HSE06 gives Cr on Ge's site in diamond-cubic Ge (Fd-3m) (remark: an unsure finite-size correction; unreliable, as a larger cell changes the relaxation energy greatly; this method missed its lab check on levels) a Franck–Condon relaxation energy on electron trapping by the 0 charge state of 0.13 eV. binary-encounter-Bethe (BEB) theory on G0W0 levels//ωB97X-D3(BJ) gives gaseous BF3(NHMe2) (name: (dimethylamine)trifluoroboron) (remark: not checked against measurements) a total electron impact ionisation cross-section at 15 eV of 0.250 Å², a total electron impact ionisation cross-section at 20 eV of 2.37 Å², a total electron impact ionisation cross-section at 30 eV of 6.55 Å², a total electron impact ionisation cross-section at 50 eV of 10.8 Å², a total electron impact ionisation cross-section at 70 eV of 12.4 Å² and a total electron impact ionisation cross-section at 100 eV of 12.8 Å². r2SCAN+rVV10 on rescaled PBEsol geometries gives adsorbed atomic O on the (111) surface of Co (Fm-3m) (unreconstructed, with the B step (close-packed, with a triangular microfacet), on the vicinal (332) surface with terraces 11.3 Å wide, one O per 7.3 Å of step, with O in the terrace's middle, in an fcc hollow, bonded to 3 Co of the terrace) (remark: not checked against measurements; a single point with large forces left, so relaxing it would change the energy) an energy relative to the most stable terrace site of 0.03 eV. r2SCAN gives (111) cleavage of strontium titanium trioxide (Pm$\bar{3}$m, no. 221) (cubic perovskite structure, cleavage dividing the atoms of one atomic plane between the two halves, O-terminated on one surface and SrO-terminated on the other) (remark: in r2SCAN the structure is unstable, or nearly so, even before it's strained; this cut was chosen for its relaxed work, and a flat one may break fewer bonds; on a k-mesh that may miss the band edges) a theoretical E$_{g}$ (rigid opening δ = 1.4 Å) of 0.48 eV, a theoretical E$_{g}$ (rigid opening δ = 1.9 Å) of 0.20 eV, a theoretical E$_{g}$ (rigid opening δ = 2.6 Å) of 0.11 eV and a theoretical E$_{g}$ (rigid opening δ = 3.6 Å) of 0.12 eV. PBEsol at r2SCAN's lattice predicts that a substitutional C impurity at the N site next to a substitutional B impurity at the Al site ($\mathrm{C_{N}}$–$\mathrm{B_{Al}}$) in w-aluminium nitride (charge -1, Cs symmetry, local vibrational mode: the only one, shared by the defect's B and C) (remark: may lie within the host's longitudinal optical band) has a harmonic frequency of 918 cm-1. ωB97M-V/C-PCM//B3LYP-D4 gives the aqueous cleavage of the Sn-O bond of Sn(OH)3-OSn(OH)2CH3 (a cluster model of a tin-oxo resist) by HF with H3O⁺ (1 M pre-complexed etchant, +3 explicit H2O, new metal-ligand bond forms first) (remark: this method missed its lab check; the change with temperature is unreliable; the metal has fewer neighbors than in many solids, so may react far more easily than its film; the metal may hold too few waters; ωB97M-V's barriers on metals are below measured ones; forms with a further bridge, which can be much lower, were left out) a common logarithm of the transition-state theory (TST) rate per bond per second with 1 molar pre-associated etchant at 80 °C of 4.7. rev-vdW-DF2 predicts that AlH(CH$_{3}$)$_{2}$I* + Cu* ⟶ Al(CH$_{3}$)$_{2}$I* + CuH* on the mixed Al-Cu termination of the θ phase of CuAl$_{2}$, (101) face (remark: this method puts whole depositions too far uphill; a bond is so stretched that an adsorbate may be little more than its pieces; an adsorbate has partly split) has an energy change of the surface reaction, each species adsorbed on its own of 0.15 eV. rev-vdW-DF2 with HSE06 band edges gives Ru at an interstitial site ($\mathrm{Ru_{i}}$) in Bi$_{3}$SbTe$_{6}$ (R$\bar{3}$m, no. 166) (ordered compound, μ$_{i}$ set to the pure elements) (remark: a lower state may be missing; not checked against measurements) a formation energy ΔE$_{f}$ with the Fermi level at the center of the bandgap of 1.69 eV and a favored charge state for the Fermi level at the gap center of 2 e.